wurtzite GaN, N-site F next to Ga-site Mn (F_N–Mn_Ga), charge -1, spin 5/2, about C1 symmetry, nucleus: Ga with 4 N at 1.91 to 1.97 Å, 3.15 Å from the atom with the most spin; PBEsol on HSE06 geometries (remark: the isotropic part lacks core polarization); isotropic hyperfine parameter a(⁶⁹Ga) 12.2 MHz; Ga-69 dipolar hyperfine constant A_dip (A∥ = A_iso + 2A_dip) 0.70 MHz